DFT results

CuYS$_{2}$ (#19), nitrogen dopant on a sulfur site ($\mathrm{N_{S}}$) (site 1 of 2), 1-in-16 replacement
functional: DFT-r2SCAN
remark: doubtful: the moment doesn't fit the electron count, so bands are partly filled on this k-mesh
net spin moment of the cell: 0.720 μB
largest spin moment on one atom: 0.127 μB

rhombohedral trinickel diselenide(10$\bar{1}$0) slab (#155), 8.6 Å thick film
functional: DFT-HSE06
work function: 5.15 eV